Simulation summary

a bilayer of HfSSe (Se-Hf-S from the bottom) on SnS₂ in AbC AcB stacking (sites lettered from the bottom, anions in capitals, strained to a common lattice) was studied in DFT (LDA) (remark: not checked against measurements), where its interlayer spacing between the facing atomic planes equals 2.931 Å, its electrostatic potential step (vacuum above minus below) equals 178.9 mV, its interlayer shear mode of rigid layers equals 14.8 cm-1 and its interlayer breathing mode of rigid layers equals 32.4 cm-1.

Within DFT-r2SCAN, interstitial H near the interface of SiO2 on Si(110) (0.3 Å into the Si from interface 1, bonded to 1 Si at charge +1, bonded to 1 Si at charge -1) (remark: one site in one model; one charge is only metastable; its rebonding leaves an atom further out short of a bond; the same calculation in HSE06 missed its lab check) is found to have a transition level above valence band of Si (+1/0) of 0.98 eV.

Within rev-vdW-DF2, a bilayer of GaSe-type Ga2SeTe (Se-Ga-Ga-Te from the bottom) on ZrSe2 in AbC CaaC stacking (sites lettered from the bottom, anions in capitals, strained to a common lattice) (remark: not checked against measurements; rough, as the gap is nearly or fully closed) is found to have an electrostatic potential step (vacuum above minus below) of 493.0 mV.

Within DFT-r2SCAN, an O atom (bonded to 1 In, 1 Ga and 1 Zn; 3.07 Å from the defect) at interstitial H (charge +1; as a hydroxyl; nearest metals Zn at 2.5 Å, Zn at 2.5 Å, In at 2.6 Å, In at 2.7 Å and In at 2.8 Å) in amorphous mixed oxide of indium, gallium and zinc in the atomic proportions 1:3:2 (remark: such values missed their lab check; a learned potential made the glass) is found to have a quadrupole coupling C_Q of ¹⁷O of 4.00 MHz and a field-gradient asymmetry η of 0.59.

the reaction RuO4* → RuO3* + O* on Ru/Si-terminated CsCl-type RuSi(110) precovered with 12.3 O per nm² (0.97 nm² cell) was studied in RPBE//rev-vdW-DF2 (remark: the surface itself rearranges; the layer rearranges into a higher form than its reference, and a lower one may exist; an adsorbed state may be short-lived; the layer has a lower arrangement that the search missed; the barrier may be too high, as the path starts above the reactants' lowest state; the search may have missed a lower arrangement of the layer; may include a further rebuilding of the surface; an earlier saddle may be higher), where its activation barrier from the adsorbed reactant equals 0.60 eV.

Within DD-RSH-CAM, substitutional chromium (Cr_Ge) in diamond-cubic germanium (remark: an unsure finite-size correction; unreliable, as a larger cell changes the relaxation energy greatly; this method missed its lab check on levels) is found to have a relaxation energy (electron capture at charge 0) of 0.12 eV.

A C atom (bonded to H, 2 C and Pt; one of 2 alike) of intact adsorbed Pt(MeCp)Me3 on clean β-Si₃N₄(0001) slab (coverage 0.67 per nm²) was studied in HSE06 ΔSCF on r²SCAN+rVV10 geometries (remark: not checked against measurements; the surface is metastable, as it has a lower form; partly dissociated, with a bond stretched by over 18%; at best metastable, as a reacted form is lower), where its core-level C 1s binding-energy shift (relative to C bonded to H, 2 C and Pt in gaseous Pt(MeCp)Me3, a mean over 2 such atoms) equals 0.09 eV.

a single H atom bound to the Al/Sc-terminated Al₃Sc(111) slab already bearing 6.0 I adatoms per nm² (1.16 nm² cell) was studied in rev-vdW-DF2, where its net Bader charge on the adsorbate equals -0.84 e, its work function change on adsorption equals 0.01 eV and its highest harmonic wavenumber of the adsorbate equals 1177 cm-1.

An O atom (bonded to 1 Ga and 3 Zn; 2.83 Å from the defect) at an O vacancy (charge +2; the missing O was bonded to 1 Ga and 2 Zn; nearest metals Zn at 2.3 Å, Zn at 2.4 Å, Ga at 2.5 Å, Zn at 2.9 Å and Ga at 3.0 Å) in amorphous mixed oxide of indium, gallium and zinc in the atomic proportions 1:3:6 was studied in DFT-r2SCAN (remark: not checked against measurements; a learned potential made the glass; without the cell's charged background, about 0.2 eV higher per unit of positive charge; with the core hole its sign may differ), where its initial-state O 1s binding-energy shift (relative to its element's mean in the defect-free film) equals 0.26 eV and its initial-state O 1s binding-energy shift (relative to the same atom without the defect) equals 0.43 eV.

The adsorbed product of the step SiH3(NiPr2) → SiH3* + NiPr2* on bare TiN(100) (coverage 0.86 per nm²) was studied in r²SCAN on r²SCAN+rVV10 geometries (remark: the product may have lower forms), where its work function with the adsorbate equals 3.22 eV.

Within RPBE//r²SCAN+rVV10, the reaction GeCl3* + H* → GeCl2* + HCl(g) (elimination from an adsorbed fragment; the group's Cl leaves with the other site's H) at the two atoms of one dimer (Si-GeCl3 and Si-H) on (001)-oriented Si with an otherwise H-saturated 2×1 surface reconstruction (2.36 nm² cell) (remark: not checked against measurements) is found to have a reaction energy (to the separated products, at the best site found) of 1.47 eV.

The band of the antisymmetric Mo-O stretch of O bonded to Hf and Mo (mixed with the bend of OH bonded to two Hf; the lower in wavenumber of 2 such; one mode per cell) at the reacting site after the step O-H* + O-MoO2Cl* → (O)2MoO2* + HCl (earlier: MoO2Cl2 binds at O-H and loses Cl as HCl) on hydroxylated m-HfO₂(1̄11) (2.3 terminal OH and 2.3 μ-OH per nm²) (1.3 nm² cell) was studied in rev-vdW-DF2 (remark: not checked against measurements; other bonds also changed, which the equation doesn't show; the product may have lower forms), where its infrared intensity (per cell, field normal to the surface) equals 3.5 km/mol.

Within ωB97M-V//ωB97X-D3(BJ), gaseous PdCl2(tmeda) (name: dichloro(tetramethylethylenediamine)palladium) (remark: not checked against measurements; far from the other functionals) is found to have a vertical ionization energy of 8.45 eV.

A Hf atom (bonded to 6 O at 2.05 to 2.27 Å and 1 F at 2.12 Å; bonded to the added F; 1.5 Å into the amorphous HfO2 from the interface) at an O vacancy with added F (charge +1; 0.1 Å into the amorphous Al2O3 from the interface) in a stack of HfO₂ on Al₂O₃ (both amorphous) was studied in r²SCAN ΔSCF on HSE06 geometries (remark: atoms' shifts narrowly missed their lab check; one small model of the interface; includes a wider rearrangement of the stack; atoms move off their sites; the frozen core made Hf's shifts 21% too large in test molecules), where its core-level Hf 4f binding-energy shift (relative to the same atom without the defect) equals 0.38 eV.

Within r²SCAN+rVV10, an interstitial boron atom (Bᵢ) in Al₂SbAs [P4̄m2, tetragonal] (an ordered alloy) (remark: the spin is unsure; a lower state may be missing) is found to have a unpaired electrons (charge +1) of 0.0, a unpaired electrons (charge 0) of 1, a unpaired electrons (charge -1) of 0.0 and a local moment on the B atom (charge 0, in its PAW sphere) of 0.10 μB.

Within DFT-PBEsol, Pd at the Σ11 (332)[11̄0] symmetric tilt grain boundary of fcc Cu (one solute atom per 1.20 nm²) (remark: the same calculation in r2SCAN missed its lab check) is found to have a segregation energy from a substitutional site in bulk Cu (negative if bound) (most stable site) of -0.24 eV.

an extra Ge atom in OSG (SiCOH) with a CH3:Si ratio of 1:3 (charge 0, mean over cells) was studied in DD-PBE0 on r²SCAN geometries (remark: not checked against measurements; the glass is a bond-switching model), where its barrier to migrate 10 Å from its lowest site equals 3.00 eV.

Within TASK, interstitial hydrogen near the interfaces of a HfO₂/SiO₂ bilayer dielectric on Si(110) (3.4 Å into the Si from interface 1, the upper (110) face of Si against SiO2, bonded to 2 Si at charge +1, bonded to 1 Si at charge -1) (remark: one site in one model; shallow levels aren't counted; its depth differs with its charge) is found to have a stable charge with the Fermi level at the VBM of Si of 1 e and a stable charge with the Fermi level at the CBM of Si of -1 e.

rock salt ZnO with Na on 4.17% of the cation sites and compensating vacancies on 2.08% of the O sites (stress-free, one quasi-random Zn46Na2O47 cell) was studied in r²SCAN+rVV10, where its volume per cation site equals 19.37 Å³.

Within harmonic transition-state theory on rev-vdW-DF2, HCOOH(ads) → CHOH(ads) + O(ads) on Mo(321) at a CH₂CHCH₂ precoverage of 2.7 nm⁻² (1.11 nm² cell) (remark: this method missed its lab check on clean surfaces' barriers) is found to have a log10 of the forward rate constant in s⁻¹ (200 °C) of 10.9, a log10 of the forward rate constant in s⁻¹ (300 °C) of 11.2, a log10 of the forward rate constant in s⁻¹ (400 °C) of 11.5 and a log10 of the backward rate constant in s⁻¹ (300 °C, per site at unit coverages) of 2.1.

Randomly distributed substitutional Ge on Al sites in copper dialuminide (CuAl₂) [I4/mcm, tetragonal] (2.9 per 100 lattice sites, or 4% of the Al sites) was studied in DFT-PBEsol, where its shortest distance from Ge to the nearest Ge equals 3.27 Å, its shortest distance from Ge to the nearest Cu equals 2.54 Å, its shortest distance from Ge to the nearest Al equals 2.59 Å, its shortest distance from Cu to the nearest Cu equals 2.40 Å, its shortest distance from Cu to the nearest Al equals 2.51 Å and its shortest distance from Al to the nearest Al equals 2.68 Å.

InAs (F-43m) with Zr on 3.12% of the In sites (5.6×10²⁰ cm⁻³) (periodic array of neutral dopants, at the undoped r2SCAN+rVV10 lattice, site symmetry 222) was studied in DFT-r2SCAN (remark: not checked against measurements; another form is close in energy, and other methods may prefer it; dopant states pin the Fermi level, so the carrier count is an estimate), where its change from spin-orbit coupling in the Fermi level's depth in the band (undoped host with as many electrons in rigid bands) equals 0.005 eV.

The sodium–vacancy complex (Na_Mg–V_Mg) in periclase (magnesium monoxide) (charge -1, spin 1, about C2v symmetry, nucleus: Mg with 6 O at 2.02 to 2.17 Å, 2.17 Å from the atom with the most spin, mean of 2 alike) was studied in r²SCAN on HSE06 geometries, where its quadrupole coupling eQVzz/h of ²⁵Mg equals 3.40 MHz and its net spin on the atom (in its Voronoi cell) equals 0.007 electrons.

Al on Zr's site next to a vacancy of O in monoclinic ZrO2 [P21/c] (charge 0, spin 1/2, on the O site with 3 Zr at a mean 2.09 Å, about C1 symmetry, nucleus: O with 1 Al at 1.92 Å and 2 Zr at 2.04 to 2.07 Å, 3.7 Å from the atom with the most spin) was studied in DFT-HSE06, where its principal ¹⁷O hyperfine value (smallest in size) equals -9.97 MHz, its principal ¹⁷O hyperfine value (middle in size) equals -10.1 MHz, its principal ¹⁷O hyperfine value (largest in size) equals -16.5 MHz and its core-polarization part of the isotropic ¹⁷O hyperfine coupling equals 1.47 MHz.

A Zn atom (bonded to 4 O; 3.24 Å from the defect) at an O vacancy with one H 2.4 Å away (charge -1; as H on metal; the missing O was bonded to 1 In and 3 Zn; the metals nearest to the vacant site are In at 1.7 Å, Zn at 1.8 Å, Zn at 2.0 Å, Zn at 2.3 Å and In at 3.3 Å) in In-Zn-O in the amorphous phase (In:Zn at. ratio 1:3) was studied in DFT-r2SCAN (remark: such values missed their lab check; a learned potential made the glass; it may ionize in a larger cell; metals trap two of the electrons, and in HSE06 such forms are almost never as stable as charge +1; the sign means little, as η is near 1), where its quadrupole coupling C_Q of ⁶⁷Zn equals 12.1 MHz and its field-gradient asymmetry η equals 0.92.

Within PBEsol on HSE06 geometries, a scandium-on-silicon substitution (Sc_Si) in 4H-carborundum (4H polytype, charge 0, spin 1/2, on the quasi-cubic site of Si, about Cs symmetry) is found to have a net spin on all the C atoms of 0.84 electrons, a net spin on all the Sc atoms of 0.10 electrons and a net spin on all the Si atoms of 0.06 electrons.

diffusion of the pair of substitutional W and a vacancy on Al sites along the Σ5 (310)[001] symmetric tilt grain boundary in CsCl-type RhAl was studied in DFT-PBEsol (remark: not checked against measurements; not relaxed in its magnetic state), where its segregation energy from the same defect in bulk RhAl (negative if bound) equals -1.29 eV.

the reaction CO* → C* + O* on Al/Co-terminated CoAl(110) precovered with 6.6 O per nm² (0.91 nm² cell) was studied in harmonic transition-state theory on optB88-vdW//rev-vdW-DF2 (remark: the same calculation in rev-vdW-DF2 missed its lab check on clean surfaces' barriers; the program warned about an electronic state), where its log10 of the forward rate constant in s⁻¹ (200 °C) equals -4.0, its log10 of the forward rate constant in s⁻¹ (300 °C) equals -1.2 and its log10 of the forward rate constant in s⁻¹ (400 °C) equals 0.8.

a-SiOₓ, x = 1.75, with a single Ni interstitial (Fermi level at mid-gap) was studied in DFT-r2SCAN (remark: not checked against measurements; the glass is a bond-switching model), where its most stable charge state equals 0.00 e.

Within DFT-r2SCAN, AlAs [F-43m] (under a constant hydrostatic pressure of 8 GPa, in tension along [100], other stresses relaxed, stress and strain counted from the hydrostatic state) is found to have a transverse strain (perpendicular to the load and to [010], at 15% tensile strain) of -4.6 %, a transverse strain (perpendicular to the load and to [010], at 17.5% tensile strain) of -5.1 % and a transverse strain (perpendicular to the load and to [010], at 20% tensile strain) of -5.6 %.

a Ga dangling bond (backed by two As and one O) with Ge in place of the Ga near the interface of Al2O3 on cation-terminated In0.5Ga0.5As(001) (0.3 Å into the In0.5Ga0.5As from interface 2, the lower cation-terminated (001) face of In0.5Ga0.5As against Al2O3) was studied in HISS (remark: one site in one model; one charge is only metastable; the same calculation in HSE06 missed its lab check), where its transition level above valence band of In0.5Ga0.5As (0/-1) equals 2.11 eV.

An O atom (bonded to 2 In and 2 Ga; 3.49 Å from the defect) at an O vacancy holding one H (charge -1; as H on metal; the missing O was bonded to 2 In, 1 Ga and 1 Zn; nearest metals In at 1.8 Å, In at 2.2 Å, Ga at 2.4 Å, Zn at 2.8 Å and Zn at 3.4 Å) in amorphous mixed oxide of indium, gallium and zinc in the atomic proportions 2:1:3 was studied in HSE06 on r²SCAN geometries (remark: such values missed their lab check; a learned potential made the glass; it may ionize in a larger cell; metals trap two of the electrons, and in HSE06 such forms are almost never as stable as charge +1; includes a lasting rearrangement of the glass), where its quadrupole coupling C_Q of ¹⁷O equals -1.57 MHz.